Task: estimate the RPBE//r2SCAN+rVV10 result for the reaction C2H4(g) → C2H4* (addition to dangling bonds; one C atom bonds to the bare site) at a bare C atom on otherwise H-covered 4H-SiC(000-1) (a neighbouring C bears H, 0.98 nm² cell) (remark: r2SCAN+rVV10 missed its lab check on barriers).
Answer: activation energy from the adsorbed state 0.34 eV, relative energy of the transition state (zero = separated reactants) 0.49 eV, reverse activation energy 0.59 eV and overall reaction barrier, maximum energy rise from any state to a subsequent state 0.49 eV